Simulation summary

Calculations on isolated Sb_ad on H:Si(100)-(2×1) (one Si–H bond per dimer atom) with r2SCAN+rVV10 yield a distance to the closest H atom at the transition state for the easiest surface hop of 2.20 angstrom, a hTS of the easiest hop (zero at the clean surface's outermost atom) of -0.04 angstrom, a Bader partial charge at the lowest-barrier hop's transition state of 0.09 e and an absolute Hirshfeld spin moment of the adatom at the saddle point of the easiest hop of 0.79 μB. With r2SCAN+rVV10, we obtain for a lone V adatom on the Ru(0001)-(1×1)-H surface with H at the fcc sites a distance to the closest H atom at the transition state for the easiest surface hop of 1.82 angstrom, a hTS of the easiest hop (zero at the clean surface's outermost atom) of 0.90 angstrom, a Bader partial charge at the lowest-barrier hop's transition state of 1.03 e and an absolute Hirshfeld spin moment of the adatom at the saddle point of the easiest hop of 2.37 μB.